two-step (AB) thermal ALD of Ru on single-crystal Ru(0001), A = RuOF₄, B = H₂, doses: 10 Pa for 2 s then 100 Pa for 10 s, with 5 s purges; a mean-field microkinetic model on optB88-vdW//rev-vdW-DF2 (worse than guessing on published processes) (remark: this model missed its lab check; no growth of Ru; that may be false, as this functional puts deposition too far uphill; the outcome rests on a by-product's vapour pressure, which is very unsure; a gap in growth may be false, as a full layer can jam in the model); net growth per cycle of ruthenium at a deposition temperature of 200 °C 0.00 atoms/nm²